K3Bi3US8 (space group R-3m) by r2SCAN+rVV10 → formation energy -1.11 eV per atom
sodium dineptunate (Na2Np2O7) (space group P2_1/c) by r2SCAN+U → energy above hull 5 meV/atom, density 6.63 g/cm³